{"formula": "otherwise clean Si(001)-2×1 under +3.0% in-plane strain", "case": "reaction SiH2* → SiH* + H* (decomposition of an adsorbed fragment; the group's H moves to a surface Si atom that is two bonds from its site) bridging the two atoms of one dimer (Si and Si), in-plane supercell area 2.51 nm²", "xc": "RPBE//r²SCAN+rVV10", "remark": "r2SCAN+rVV10 missed its lab check on barriers; a bare dimer is flat rather than buckled in some state; on this stretched face a flat dimer may be lower; the path was followed in a higher electronic state", "E_act [eV]": 1.15, "activation energy of the reverse reaction [eV]": 0.86}
{"formula": "β-Si₃N₄(101̄0) with 4.5 × 10¹⁴ NH₂/cm² and 4.5 × 10¹⁴ NH/cm²", "case": "etch step (*N)3Si(NH2) + HF(g) → (*N)3SiF + NH3(g) (HF replacing NH2, with a neighbouring group of the surface as the proton's relay), A_cell = 1.32 nm²", "xc": "RPBE//r²SCAN+rVV10", "remark": "r2SCAN+rVV10 missed its lab check on barriers; a higher saddle may lie on the way; the saddle covers only part of the step", "activation energy Ea with respect to the adsorbed reactant state [eV]": 0.79, "transition-state energy relative to the separated reactants [eV]": 0.27, "reverse barrier from the adsorbed products [eV]": 1.48}
{"formula": "amorphous SiO2 with 4.1 OH per nm²", "case": "reaction C7H18NO2Si* + H* → C3H9N + C4H10O2Si* at a full inhibitor layer of (3-aminopropyl)triethoxysilane (bound by APTES + H* → SiC7H18NO2* + C2H6O; 1.4 per nm²), 1.45 nm² cell", "xc": "r²SCAN+rVV10", "remark": "this method missed its lab check on layers' densities and losses; a higher saddle may lie on the way; one patch of a glass that a learned potential made; the saddle covers only part of the step; the slab has a lower form", "ΔE‡ [eV]": 2.58}
{"formula": "unpassivated, adsorbate-free p(2x2) Si₀.₅Ge₀.₅(100) with buckled surface dimers", "case": "reaction SiCl4 → SiCl3* + Cl*, in-plane cell area 1.22 nm²", "xc": "rev-vdW-DF2//r²SCAN+rVV10", "remark": "r2SCAN+rVV10 missed its lab check on barriers; a lower path may exist; one random arrangement of the alloy; the saddle covers only part of the step", "reaction barrier from the adsorbed state [eV]": 0.41, "transition-state energy relative to the separated reactants [eV]": -0.01}